First-principles data

MnRhAsO (P4/nmm), neutral Mn vacancy, 32-atom cell / PBEsol / average DOS within approximately ±0.4 eV of the Fermi level 0.294 states/eV per atom / electron spin polarization in an energy window around EF 19.51 % / net μ_spin per cell 5.149 μ_B / maximum spin magnetic moment on a single atom 3.854 μ_B